Calculated properties

Crystal, Case, Functional, Remark, Result
amorphous InGaZnO4 (cooled at 3 K/ps), "O atom (bonded to 2 Ga and 1 Zn; 3.41 Å from the defect) at an O vacancy holding one H (charge +1; as H on metal; the missing O was bonded to 2 In, 1 Ga and 1 Zn; nearest metals In at 2.1 Å, Zn at 2.2 Å, Ga at 2.2 Å, In at 2.8 Å and Ga at 3.3 Å)", HSE06 on r2SCAN geometries, such values missed their lab check; a learned potential made the glass; includes a lasting rearrangement of the glass, electric quadrupole coupling constant C_Q of the O-17 nucleus -5.25 MHz
amorphous oxide with a metal composition of In:Ga:Zn = 5:1:3, "O atom (bonded to 4 In; 2.70 Å from the defect) at interstitial H (charge -1; as H on metal; nearest metals In at 1.8 Å, In at 2.1 Å, Zn at 2.3 Å, In at 3.2 Å and In at 3.3 Å)", DFT-r2SCAN, such values missed their lab check; a learned potential made the glass; usually not the lowest form at this charge; includes a lasting rearrangement of the glass, electric quadrupole coupling constant C_Q of the O-17 nucleus 3.12 MHz; asymmetry parameter η of the electric field gradient tensor 0.76
amorphous In-Ga-Zn oxide (In:Ga:Zn = 3:1:2), "O atom (bonded to 3 In and 1 Zn; 3.78 Å from the defect) at an O vacancy (charge 0; the missing O was bonded to 2 In, 1 Ga and 1 Zn; nearest metals In at 1.5 Å, In at 1.7 Å, Ga at 2.3 Å, Zn at 2.9 Å and Ga at 3.4 Å)", DFT-r2SCAN, such values missed their lab check; a learned potential made the glass; includes a lasting rearrangement of the glass, electric quadrupole coupling constant C_Q of the O-17 nucleus -1.85 MHz; asymmetry parameter η of the electric field gradient tensor 0.80
amorphous Ga2O3 (a-Ga2O3), "O atom (bonded to 4 Ga; 2.63 Å from the defect) at interstitial H (charge -1; as H on metal; nearest metals Ga at 1.6 Å, Ga at 2.1 Å, Ga at 2.8 Å, Ga at 2.8 Å and Ga at 3.5 Å)", HSE06 on r2SCAN geometries, such values missed their lab check; a learned potential made the glass; usually not the lowest form at this charge, electric quadrupole coupling constant C_Q of the O-17 nucleus 2.63 MHz